According to hybrid DFT (HSE06), a Ni_Zn center (next to 4 Ir and 4 Zn) in TaIrZn2 (space group F-43m) (1 in 16) (remark: doubtful: a hybrid seldom loses a moment, so this one has probably kept a false state from its start) has a calculated largest gap near EF of 0.341 eV, a calculated energy separation between the highest filled and lowest empty states of 0.000 eV, a M_tot per cell of 0.000 μ_B and a largest atomic spin magnetic moment of 0.000 μ_B.
At the r2SCAN+D3(BJ) level, Ba2Zn2O2SeTe (space group P3m1) shows a calculated largest gap near EF of 1.514 eV and a calculated energy separation between the highest filled and lowest empty states of 1.514 eV.
In experiments on GeBi2Te4 (R-3m), the band gap is 0.18 eV. At the vdW-DF3-opt2 level, GeBi2Te4 (space group R-3m) shows a calculated largest gap near EF of 0.652 eV and a calculated energy separation between the highest filled and lowest empty states of 0.652 eV.
According to HISS, a Se_O center (3-fold site) in monoclinic fergusonite lutetium orthoniobate (1 in 16) has a calculated largest gap near EF of 3.998 eV and a calculated energy separation between the highest filled and lowest empty states of 3.998 eV.
At the DFT (PBEsol) level, a P_As center (site 2 of 5) in In2Al8As5Sb5 (space group P1) (1 in 10) shows a calculated largest gap near EF of 0.327 eV and a calculated energy separation between the highest filled and lowest empty states of 0.327 eV.
In experiments on undoped SiTe (amorphous), the optical gap is 1.24 eV (mobility edge to mobility edge transition, pump-probe reflectivity). At the HLE17 level, a Sn_Si center in silicon monotelluride (space group Cmc21) (1 in 24) shows a calculated largest gap near EF of 0.588 eV and a calculated energy separation between the highest filled and lowest empty states of 0.588 eV.
According to DFT (r2SCAN), a Ga_Al center in AgZn2AlSe4 (space group I-42m) (1 in 5) has a calculated largest gap near EF of 1.572 eV and a calculated energy separation between the highest filled and lowest empty states of 1.572 eV.
In the lab, SbSI (Pnma) shows an optical gap of 1.95 eV (paraelectric, 300 K, optical absorption edge). According to DFT-LDA, paraelectric antimony sulphoiodide has a calculated largest gap near EF of 1.460 eV and a calculated energy separation between the highest filled and lowest empty states of 1.460 eV.